First-principles data

## N2ScTa (space group P6_3/mmc), Cl in an interstitial position
DFT (r2SCAN) results
change in total magnetic moment of the cell on adding one Cl atom: 0.00 Bohr magnetons

## Be3Ru (space group I4/mmm), (112)-oriented surface
DFT (r2SCAN) results
remark: on (112), O next to Be, H to Be and Ru
r2SCAN dissociative adsorption energy of H2O (adjacent fragments): -2.11 eV

## CdCs2O4Sn (space group I-4)
r2SCAN+rVV10 results
cell volume per atom: 20.6 Å³ per atom

## okayamalite (B2Ca2O7Si)
DFT (r2SCAN) results
mass per unit volume: 3.31 g/cm3
ΔE vs. competing phases: -1 meV atom⁻¹
E_coh: 6.50 eV atom⁻¹